DFT results

CsCl-type RbBr (Pm-3m), face: (1 0 0)
functional: r²SCAN+rVV10
surface energy γ of the (100) face with its energetically favored termination: 0.40 J m-2

N9SrTh2Zr6 (C2/m), face: (1 0 0)
functional: r²SCAN
surface energy γ of the (100) face with its energetically favored termination: 1.12 J m-2
electron work function ϕ of the (100) facet in its energetically favoured termination: 1.62 eV

Ba4O19Sb6 (I23), face: (1 0 0)
functional: r²SCAN
surface energy γ of the (100) face with its energetically favored termination: 0.73 J m-2

B3N6NaSr4 (Im-3m), face: (1 0 0)
functional: r²SCAN+rVV10
surface energy γ of the (100) face with its energetically favored termination: 1.22 J m-2
electron work function ϕ of the (100) facet in its energetically favoured termination: 2.97 eV